Calculated properties

r²SCAN molecular dynamics gives the recoil ejection of GeH from the surface of Ge(100)-2×1 fully covered by H-Ge-Ge-H dimers (kick along the outward normal to the group GeH as a whole, which has 3 Ge-Ge bonds to the surface and whose Ge lies 1.45 Å below the highest atom, 1.28 nm² cell at 0 K, one trajectory after a recoil of 8.04 eV) an E_kin,⊥(GeH) at t = 12.97 fs of 6.98 eV, an E_kin,⊥(GeH) at t = 25.45 fs of 5.14 eV, an E_kin,⊥(GeH) at t = 39.38 fs of 3.49 eV, an E_kin,⊥(GeH) at t = 55.92 fs of 2.75 eV, an E_kin,⊥(GeH) at t = 76 fs of 2.20 eV and an E_kin,⊥(GeH) at t = 97.51 fs of 1.85 eV.